Computed values

Task: estimate the PBEsol ΔSCF on r2SCAN+rVV10 geometries result for a Cl atom (bonded to Si, and to Ta of the surface; one of 3 alike) of intact adsorbed SiHCl3 on bare cubic TaN(100), distorted (coverage 0.65 per nm²) (remark: its lab check passed, but had no case like this; the thin slab distorts; the surface is metastable, as it has a lower form; partly dissociated, with a bond stretched by over 18%; the slab is probably too thin, so it may be 0.4 eV off; at best metastable, as a reacted form is lower).
Answer: core-level Cl 2p3/2 binding energy (from the Fermi level, calibrated to one measured line) 199.32 eV

Q: What does HSE06 ΔSCF on r2SCAN+rVV10 geometries give for a Cl atom (bonded to 2 Hf of the surface; Cl-surface Hf 2.54 to 2.76 Å) of reacted Si2Cl6 (split into Cl4Si2 (on O) and 2 × Cl (on Hf)) on clean (001) face of HfO2 in the monoclinic phase (coverage 0.95 per nm²) (remark: its lab check passed, but had no case like this; the surface is metastable, as it has a lower form; other products may be lower)?
A: The core-level Cl 2p3/2 binding energy (from the vacuum level of the adsorbate-free surface, calibrated to one measured line) is 203.59 eV.